DFT results

TiSiSb in P4/nmm, No. 129; vdW-DF-cx (remark: doubtful: it includes the strain energy of another functional's geometry); ΔEf -0.52 eV atom⁻¹
HfTiS4 in C2/m, No. 12; r²SCAN+rVV10; ΔEf -1.72 eV atom⁻¹
Cs4CdHgTe4 in I222, No. 23; r2SCAN; ΔEf -1.03 eV atom⁻¹
Mg4Ag2InGaS8 in Amm2, No. 38; PBEsol; ΔEf -0.94 eV atom⁻¹
Ta2Pd4Ag3 in C2/m, No. 12; vdW-DF (remark: doubtful: it includes the strain energy of another functional's geometry); ΔEf -0.02 eV atom⁻¹
Ag2CdGeTe4 in I-4, No. 82; PET-OMat-S (machine-learned potential); ΔEf -0.19 eV atom⁻¹
MgNb3O8 in Cm; r2SCAN; ΔEf -2.89 eV atom⁻¹
La4Se7S in P1, No. 1; MACE-MPA-0 (machine-learned potential); ΔEf -1.78 eV atom⁻¹
Mg3HfTi2Pd6 in Cmmm, No. 65; HSE06; ΔEf -0.76 eV atom⁻¹
In4AlP4As in I-4m2, No. 119; r2SCAN; ΔEf -0.43 eV atom⁻¹
Ga5PAs3Sb in Imm2, No. 44; r²SCAN+D3(BJ) (remark: doubtful: it includes the strain energy of another functional's geometry); ΔEf -0.38 eV atom⁻¹
Ta5Nb2C7 in R-3m, No. 166; TM (remark: doubtful: it includes the strain energy of another functional's geometry); ΔEf -0.70 eV atom⁻¹
Zn3Al2Se6 in R3, No. 146; MACE-MPA-0 (machine-learned potential); ΔEf -0.78 eV atom⁻¹
Cu2SiSeTe2 in Cmc21, No. 36; PET-OMAD-S (machine-learned potential); ΔEf -0.09 eV atom⁻¹
Sr2MgH6 in P-3m1, No. 164; RPA@r²SCAN; ΔEf -0.53 eV atom⁻¹
Al2S2Se in C2/m, No. 12; PBEsol+D3 (remark: doubtful: it includes the strain energy of another functional's geometry); ΔEf -1.02 eV atom⁻¹
Pb4Sn4S4Te3Se in Cm, No. 8; r2SCAN; ΔEf -0.46 eV atom⁻¹
Cs4Mg2Cd2Sb3As in Fmm2, No. 42; PBEsol; ΔEf -0.52 eV atom⁻¹
ZnCdGe2As4 in P1, No. 1; vdW-DF3-opt1 (remark: doubtful: it includes the strain energy of another functional's geometry); ΔEf -0.07 eV atom⁻¹
AuBS2 in P21; PET-OMat-S (machine-learned potential); ΔEf -0.12 eV atom⁻¹
HgPbO3 in R-3, No. 148; LDA (remark: doubtful: it includes the strain energy of another functional's geometry); ΔEf -0.88 eV atom⁻¹
Fe6Co2PtNi in P4mm, No. 99; HSE06; ΔEf -0.32 eV atom⁻¹
ScZr2Bi in Cmcm, No. 63; PET-OMAD-S (machine-learned potential); ΔEf -0.43 eV atom⁻¹
Zr4Se2TeS5 in Cm, No. 8; rVV10; ΔEf -1.49 eV atom⁻¹
CGe3 in Pmmn, No. 59; PBEsol; ΔEf 0.41 eV atom⁻¹
Sc6Zr3SO2 in C2/m, No. 12; MACE-MPA-0 (machine-learned potential); ΔEf -1.25 eV atom⁻¹
Ba2SrTaO6 in C2/m; LDA (remark: doubtful: it includes the strain energy of another functional's geometry); ΔEf -3.21 eV atom⁻¹
AgAl8 in I4/mmm, No. 139; PET-OMAD-S (machine-learned potential); ΔEf 0.01 eV atom⁻¹
WMnFeAl in F-43m, No. 216; LDA (remark: doubtful: it includes the strain energy of another functional's geometry); ΔEf -0.33 eV atom⁻¹
Rb3O4F in I4/mmm, No. 139; OFR2 (remark: doubtful: it includes the strain energy of another functional's geometry); ΔEf -1.27 eV atom⁻¹
B4CO4 in I-4, No. 82; r²SCAN+D4; ΔEf -1.88 eV atom⁻¹
Li5Sc3 in Cmmm; HSE06; ΔEf 0.24 eV atom⁻¹